Simulation summary

H<sub>4</sub>KNa<sub>3</sub> (space group Pm-3m)
functional: PBEsol
elastic Debye temperature: 437.1 K

CoLaSr (space group Cmcm)
functional: r2SCAN
elastic Debye temperature: 119.8 K

MnTa<sub>2</sub>W (space group Pmma)
functional: r2SCAN
elastic Debye temperature: 351.6 K

Ga4AlAsSb4 (space group Cm)
functional: PET-OMat-S+D3(BJ) (machine-learned potential)
elastic Debye temperature: 265.7 K

Sr3MgIn2 (space group P2/m)
functional: r2SCAN
elastic Debye temperature: 208.2 K

Sr2Ni3 (space group Immm)
functional: PBEsol
elastic Debye temperature: 270.9 K

Pd<sub>4</sub>Sc<sub>2</sub>Zn<sub>3</sub> (space group C2/m)
functional: PET-OMat-S (machine-learned potential)
elastic Debye temperature: 283.5 K

BiCa<sub>2</sub>NZn (space group P2<sub>1</sub>/m)
functional: PBEsol
elastic Debye temperature: 271.3 K

Mg2Al3GaO8 (space group R-3m)
functional: HSE06
elastic Debye temperature: 784.1 K

CaN<sub>8</sub>Na<sub>3</sub>Ta<sub>4</sub> (space group R-3m)
functional: PET-MAD-S 1.6 (machine-learned potential)
elastic Debye temperature: 541.9 K

GeSc (space group P2<sub>1</sub>/m)
functional: r2SCAN
elastic Debye temperature: 436.5 K

SSeTeY<sub>2</sub> (space group Imm2)
functional: LDA
elastic Debye temperature: 248.5 K

Mn3NiSe6 (space group R-3)
functional: MACE-MPA-0 (machine-learned potential)
elastic Debye temperature: 229.1 K

Pt4NiAlCo4 (space group Cmmm)
functional: PET-OMat-S (machine-learned potential)
elastic Debye temperature: 360.0 K

In2GaSb3 (space group C2/m)
functional: PBEsol
elastic Debye temperature: 186.3 K

Mg5S3Te2 (space group Immm)
functional: PET-OMat-S (machine-learned potential)
elastic Debye temperature: 385.5 K

As<sub>3</sub>Ga<sub>5</sub>NP (space group Imm2)
functional: PBEsol
elastic Debye temperature: 372.5 K

ZnHg3S4 (space group P63mc)
functional: MACE-MPA-0 (machine-learned potential)
elastic Debye temperature: 185.1 K

AsIn<sub>3</sub>P<sub>2</sub> (space group Pmm2)
functional: GFN1-xTB (tight binding)
elastic Debye temperature: 228.1 K

YSc2In2N5 (space group I4/mmm)
functional: PBEsol
elastic Debye temperature: 615.8 K

Pd<sub>4</sub>Pt<sub>4</sub>Sn (space group I4/mmm)
functional: SevenNet-l3i5 (machine-learned potential)
elastic Debye temperature: 227.5 K

IrLa<sub>2</sub>Lu<sub>4</sub>Te<sub>2</sub> (space group Amm2)
functional: MACE-MPA-0 (machine-learned potential)
elastic Debye temperature: 176.1 K

Co<sub>4</sub>PdPt<sub>3</sub> (space group Cm)
functional: PET-OMat-S (machine-learned potential)
elastic Debye temperature: 310.4 K

F<sub>7</sub>HO<sub>2</sub>V<sub>4</sub> (space group P1)
functional: PET-OMat-S (machine-learned potential)
elastic Debye temperature: 443.5 K

Ca<sub>2</sub>Pd<sub>3</sub> (space group Cmce)
functional: PBEsol
elastic Debye temperature: 260.7 K

Al<sub>4</sub>Ca<sub>2</sub>Pd<sub>5</sub>Pt (space group Cmmm)
functional: SevenNet-0 (machine-learned potential)
elastic Debye temperature: 298.1 K

AuGaMg<sub>2</sub>Se<sub>4</sub> (space group I-42m)
functional: PBEsol
elastic Debye temperature: 200.0 K

Co<sub>2</sub>GeMoSi<sub>2</sub>Ti<sub>3</sub> (space group Pm)
functional: SevenNet-0 (machine-learned potential)
elastic Debye temperature: 348.5 K

RhV<sub>4</sub> (space group C2/m)
functional: PBEsol
elastic Debye temperature: 473.3 K

AsGePZn (space group Cc)
functional: PBEsol
elastic Debye temperature: 367.3 K